Computed values

1. surface step CH₃C(O)O* + O* → CH₂C(O)O* + OH* on the (100) face of iridium: harmonic transition-state theory on optB88-vdW//rev-vdW-DF2 (remark: the same calculation in rev-vdW-DF2 missed its lab check on barriers; the barrier may be too low, as DFT didn't follow the whole path; a lower minimum lies just before the saddle) log10(kf/s⁻¹) at 200 °C, per site at unit coverages -0.2, log10(kf/s⁻¹) at 300 °C, per site at unit coverages 1.8, log10(kf/s⁻¹) at 400 °C, per site at unit coverages 3.2
2. loss of one Cl from adsorbed Mo((CH₃)₃CN)2Cl₂ to give adsorbed Mo((CH₃)₃CN)2Cl and an adsorbed Cl atom on Mo(110) carrying 11.4 H per nm², in-plane cell area 1.75 nm²: harmonic transition-state theory on r²SCAN+rVV10//rev-vdW-DF2 (remark: the same calculation in rev-vdW-DF2 missed its lab check on clean surfaces' barriers; the barrier may be too high, as the path starts above the reactants' lowest state; may be too fast, as any rise to the separated fragments isn't counted) log10 of the rate constant of the forward reaction in s⁻¹ at 200 °C 5.6, log10 of the rate constant of the forward reaction in s⁻¹ at 300 °C 6.9, log10 of the rate constant of the forward reaction in s⁻¹ at 400 °C 7.7, log10 of the unblocked reaction probability per gas-surface encounter at 300 °C (no blocking by the layer) 0.0
3. Al(CH₃)₃Cl(a) + Rh(CO)₂(a) → Al(CH₃)₂Cl(a) + Rh(CH₃)(CO)₂(a) on a Rh(100) surface: harmonic transition-state theory on r²SCAN+rVV10//rev-vdW-DF2 (remark: the same calculation in rev-vdW-DF2 missed its lab check on barriers; the path may rise further; a lower minimum lies just before the saddle; only an estimate, as no saddle converged; further bonds break past the saddle) log10(kf/s⁻¹) at 200 °C, per site at unit coverages 9.5, log10(kf/s⁻¹) at 300 °C, per site at unit coverages 9.9, log10(kf/s⁻¹) at 400 °C, per site at unit coverages 10.2
4. the reaction N2O* → NO* + N* on Ru(0001) precovered with 2.9 PF3 per nm², 1.02 nm² cell: harmonic transition-state theory on rev-vdW-DF2 (remark: this method missed its lab check on clean surfaces' barriers) log10 of the rate constant of the forward reaction in s⁻¹ at 200 °C 12.0, log10 of the rate constant of the forward reaction in s⁻¹ at 300 °C 12.2, log10 of the rate constant of the forward reaction in s⁻¹ at 400 °C 12.3, log10 of the backward rate constant in site⁻¹ s⁻¹ at 300 °C and unit coverages -6.7, log10 of the unblocked reaction probability per gas-surface encounter at 300 °C (no blocking by the layer) 0.0